Computed values

BaRu2Si in Cmcm was studied in r2SCAN+rVV10, where its ΔEf equals -0.17 eV atom⁻¹.
pyrochlore Er2Pd2O7 was studied in DFT (r2SCAN), where its ΔEf equals -2.19 eV atom⁻¹.
Mg5O4Te in Cmcm was studied in DFT (r2SCAN), where its ΔEf equals -2.42 eV atom⁻¹.
Within DFT (r2SCAN), tetragonal tantalum molybdenum nitride TaMo2N in P4/nmm, #129 is found to have a ΔEf of -0.66 eV atom⁻¹.
Within DFT (r2SCAN), PtBe3 in I4/mmm is found to have a ΔEf of -0.51 eV atom⁻¹.
rhombohedral BaBiO3 in R-3 was studied in DFT (r2SCAN), where its ΔEf equals -1.99 eV atom⁻¹.
Within r2SCAN+rVV10, NiAs-type MgTe is found to have a ΔEf of -1.00 eV atom⁻¹. Experimentally, MgTe (phase not stated) has a formation enthalpy of -209.3 kJ/mol (298.15 K).
Within DFT-PBEsol, hexagonal TlLaO(CO3) in P-6m2, #187 is found to have a ΔEf of -2.07 eV atom⁻¹.
orthorhombic EuMg11Si12O36 in Pmm2, #25 was studied in DFT (r2SCAN), where its ΔEf equals -2.79 eV atom⁻¹.
tetragonal Ti6Ni17Ge4Si3 in I4mm, #107 was studied in DFT (r2SCAN), where its ΔEf equals -0.58 eV atom⁻¹.
rhombohedral lithium bismuth selenide LiBiSe2 in R-3m, #166 was studied in DFT (r2SCAN), where its ΔEf equals -0.82 eV atom⁻¹.
orthorhombic lanthanum yttrium selenide LaYSe3 in Pnma, #62 was studied in r2SCAN+rVV10, where its ΔEf equals -2.28 eV atom⁻¹.
Within DFT (r2SCAN), Zn6Ga2O9 in P-31m is found to have a ΔEf of -1.64 eV atom⁻¹.
Cu2VO3 in Pccm was studied in r2SCAN+U, where its ΔEf equals -1.46 eV atom⁻¹.
trigonal Li2Sr3GeSe2 in P-3m1, #164 was studied in DFT (r2SCAN), where its ΔEf equals -1.40 eV atom⁻¹.
tetragonal intermetallic NiSn4 in I4_1/amd, #141 was studied in DFT (r2SCAN), where its ΔEf equals 0.01 eV atom⁻¹.